Calculated properties

A-La<sub>2</sub>O<sub>3</sub>, Y<sub>La</sub>-Zr<sub>La</sub>, charge 0, spin 1/2, about Cs symmetry, nucleus: La with 7 O at 2.39 to 2.79 Å, 3.5 Å from the atom with the most spin, mean of 2 alike | HSE (remark: this charge is never the stable one; the isotropic part lacks core polarization) | ¹³⁹La A-tensor principal component (smallest in magnitude) 3.65 MHz | middle eigenvalue of the ¹³⁹La hyperfine interaction tensor (ordered by absolute value) -6.74 MHz | largest-magnitude principal value of the ¹³⁹La hyperfine tensor -8.21 MHz